DFT results

A neutral Pb atom on Si's site in clean Si(001)-2×1 with −3.0% in-plane biaxial strain (surface supercell of 2.22 nm²) was studied in r²SCAN+rVV10, where its mean distance from lead in the sixth atomic layer to its bonded host neighbours equals 2.55 Å and its average Pb bond length to host neighbours, layer 9 equals 2.54 Å.